DFT results

Formula  Space group  Case  Theory  Remark  Net spin moment of the cell [μB]  Largest spin moment on one atom [μB]
Rb5AgSb2  R-3m, No. 166  v_Ag[0] center, 32 atoms per supercell  hybrid DFT (HSE06)  -  1  0.264
SrCaPI  R3m, No. 160  Y_Ca center, on 1 of 7 sublattice sites  DFT (r2SCAN)  doubtful  0.236  0.027
Mo2Ru3Ni  P-6m2, No. 187  W_Mo center, 25% W substitution  DFT (r2SCAN)  doubtful  1.668  0.642
Ba5Bi2O2  P4/mmm, No. 123  v_Bi[0] center (12-fold site), 36 atoms per supercell  r²SCAN+rVV10  doubtful: the moment doesn't fit the electron count, so bands are partly filled on this k-mesh  0.505  0.009
VIn2AlO6  R3  neutral V-on-In antisite (site 2 of 2), 40-atom cell  DFT (r2SCAN)  -  10  1.666
LaSe2  C2/m  Sb substituting for Se (next to 4 La and 1 Se), 1 in 16  rVV10  doubtful: the moment doesn't fit the electron count, so bands are partly filled on this k-mesh  0.839  0.159
Na2Ti3O7-type Li2Ti3O7  -  Nb_Ti center (site 3 of 3), on 1 of 12 sublattice sites  hybrid DFT (HSE06)  doubtful  0.000  0.176
LaScFe2O6  R3, No. 146  v_La[0] center, 40 atoms per supercell  optPBE-vdW  doubtful: the moment doesn't fit the electron count, so bands are partly filled on this k-mesh  28.44  3.534